Simulation summary

1. Zn at the Σ13 (431)[-111] symmetric tilt grain boundary in bcc Mo, one solute atom per 1.01 nm²: DFT (PBEsol) (remark: the same calculation in r2SCAN missed its lab check) E_seg at the most favorable segregation site, relative to a substitutional site in bulk Mo (negative if bound) -0.38 eV
2. aluminum at the coincidence-lattice interface of molybdenum (110) with the tantalum-terminated (0001) face of WC-type TaN, solute coverage 1 atom per 1.05 nm², 15:14 coincidence cell, 0.4° rotation, TaN strained 1.4% and -0.7%: DFT (PBEsol) (remark: not checked against measurements; an idealized interface, with no sites tried inside the TaN) E_seg at the most favorable segregation site, relative to a substitutional site in bulk Mo (negative if bound) -0.13 eV